Computed values

(110)-oriented HfZr4Zn surface [P4/mmm], thickness t = 4.4 Å; BEEF-vdW; N(E) within ~0.2 eV of E_F 1.366 states/eV per atom
Y3Cu2In3 [P-62m], (10-10) surface, 19.4 Å film; HSE03; N(E) within ~0.2 eV of E_F 0.662 states/eV per atom
Cr2As [P4/nmm]; TASK; N(E) within ~0.2 eV of E_F 1.044 states/eV per atom; spin polarization ratio near the Fermi energy 57.95 %; largest on-site spin moment 3.366 μ_B [expt.: ordered moment 0.4 μB (Cu2Sb type, for Cr, site M(I))]
(100)-oriented Zr4Mn surface [I4/m], thickness t = 11.7 Å; HSE06; N(E) within ~0.2 eV of E_F 0.576 states/eV per atom
MgTaPt2, slab model of the (110) surface, t ≈ 12 Å, outermost Mg atoms replaced with In; LDA (remark: doubtful); N(E) within ~0.2 eV of E_F 0.492 states/eV per atom
(11-20)-oriented Pt2PdGe4 surface [R-3m], thickness t = 6.0 Å; PBEsol; N(E) within ~0.2 eV of E_F 0.472 states/eV per atom
WIr2Al [P4/mmm]; r²SCAN+SOC; N(E) within ~0.2 eV of E_F 0.209 states/eV per atom; mean magnitude of the group velocity on the Fermi surface 8.740 10⁵ m/s
MgTi [P4/nmm], (101) surface, 8.2 Å film; HSE06; N(E) within ~0.2 eV of E_F 0.535 states/eV per atom
CuSn2, slab model of the (001) surface, t ≈ 12 Å, outermost Sn atoms replaced with Sb; LDA (remark: doubtful); N(E) within ~0.2 eV of E_F 0.285 states/eV per atom
(010)-oriented MgNiIn surface [Pnma], thickness t = 10.7 Å; r2SCAN; N(E) within ~0.2 eV of E_F 0.476 states/eV per atom
(10-10)-oriented LaPd2Ga surface [R-3m], thickness t = 7.6 Å; rev-vdW-DF2; N(E) within ~0.2 eV of E_F 0.666 states/eV per atom
Pt3Pd2, slab model of the (110) surface, ≈8-Å-thick layer, film plane {100} in the underlying cubic frame, outermost Pd exchanged for Ni; HISS; N(E) within ~0.2 eV of E_F 0.355 states/eV per atom; spin polarization ratio near the Fermi energy -43.02 %; largest on-site spin moment 1.658 μ_B